Calculated properties

Formula; Space group; Case; Functional; Remark; Result; lab value
zirconia; Pca2_1, no. 29; -; GGA-PBEsol; -; "lowest zone-centre optic mode frequency (negative when imaginary) 124.3 cm⁻¹; mean high-frequency relative permittivity 5.523; directionally averaged long-wavelength refractive index 2.350"; ZrO2 (phase not stated): electronic permittivity = 4.8 (refractive index squared), refractive index = 2.2 (at 633 nm)
SrAgSi; I-4m2; -; PET-MAD-S 1.6 (machine-learned potential); -; enthalpy of formation -0.4 eV atom⁻¹; -
TaMoNb4W6; I4/mmm, no. 139; -; LDA (VWN); -; N(E) within ~0.4 eV of EF 0.588 states/eV per atom; -
TiCuGaAl; Pmmm, no. 47; lattice fixed to that of HfCuGaAl; r²SCAN; -; "lowest zone-centre optic mode frequency (negative when imaginary) 107.4 cm⁻¹; e-ph coupling constant 0.253; mean free path of electrons at room temperature 9.358 nm"; -
Cd6Te5Se; P31m, no. 157; -; GGA-PBEsol; -; highest zone-center phonon frequency of the computed cell 175.4 cm⁻¹; -
As2Te5; Fdd2, no. 43; -; GGA-PBEsol; doubtful: the gap is so narrow that the bands may be inverted; average electron effective mass 0.30 m₀; -
Pd5Ag3; Cmmm; -; PBEsol+DMFT; -; "maximum long-time d-shell magnetic moment in the paramagnetic phase 0.065 Bohr magnetons; largest unscreened (instantaneous) d-shell local moment 0.637 Bohr magnetons; mass enhancement m*/m 1.104"; -
Mg4SnSe5; Immm, no. 71; -; r²SCAN; -; enthalpy of formation -1.2 eV atom⁻¹; -
ordered MgTe0.5Se0.5; Pmc2_1, no. 26; -; GGA-PBEsol; -; "average lattice thermal conductivity at room temperature 6.597 W/(m·K); mean phonon thermal conductivity κph at room temperature, excluding phonon-isotope scattering 6.838 W/(m·K)"; -
Li7TaO6; R3, no. 146; under uniaxial strain of -1.2% in the [0001] direction; QSGW; -; calculated direct band gap 8.410 eV; -
BeZn3Te4; R3m; -; HSE; -; calculated VBM–CBM gap 2.6 eV; -
W2IrNi; Pmm2; -; optB86b-vdW; -; volume per atom 14 Å^3/atom; -
HfZr2SiC4; P3m1, no. 156; biaxial ε∥ = -0.75%, (11-20) plane; r²SCAN; -; lowest zone-centre optic mode frequency (negative when imaginary) 51.21 cm⁻¹; -
strontium triarsenide; C2/m, no. 12; -; r²SCAN; without LO-TO splitting; highest phonon wavenumber at q = 0 (without LO–TO splitting) 249 cm⁻¹; -
In5GaP4Sb2; C222, no. 21; -; r²SCAN; without LO-TO splitting; highest phonon wavenumber at q = 0 (without LO–TO splitting) 328 cm⁻¹; -
ZnCuAg4; C2/m, no. 12; -; r²SCAN; -; "density ρ 9.833 g/cm3; mean NN distance 2.757 Å; cell parameter a 4.759 Å; b lattice parameter 8.701 Å; c-axis lattice parameter 4.755 Å; angle β between the conventional lattice vectors a and c 106.0 degrees"; -
ordered Cs0.5K0.5Cl; R-3m, no. 166; lattice fixed to that of CsAgCl2; PBEsol+D3(BJ); -; calculated VBM–CBM gap 3.0 eV; -
BaRuAs; P4/nmm, no. 129; -; AM05; doubtful: it relaxed to a cell whose proportions differ from the given one's by over 8%; lowest zone-centre optic mode frequency (negative when imaginary) 76.20 cm⁻¹; -
Tl2Se5; I4/m, no. 87; -; WC; -; calculated VBM–CBM gap 0.8 eV; -
MgAgZn2; I4/mmm, no. 139; -; PET-MAD-S 1.6 (machine-learned potential); without LO-TO splitting; highest phonon wavenumber at q = 0 (without LO–TO splitting) 253 cm⁻¹; -
ZrPdAl; P63/mmc; on the lattice of ZrNiAl; r²SCAN; -; room-temperature resistivity 25 micro-ohm cm; -
KRbGa2F6; P1, no. 1; -; r²SCAN; -; average bond length from K to its 8 closest atoms 2.811 Å; -
Sr2AuSb; Fm-3m, no. 225; -; MS0; -; calculated direct band gap 0.867 eV; -
PbCu2O3; Cmmm, no. 65; -; HSE12; -; N(E) within ~0.2 eV of EF 0.206 states/eV per atom; -